First-principles data

band alignment in G0W0 (on r²SCAN's bands) predicts that the (001) InAsS4 surface (I-4) has a G0W0 ionization potential of 7.59 eV and an electron affinity χ at the G_0W_0 level of 4.15 eV.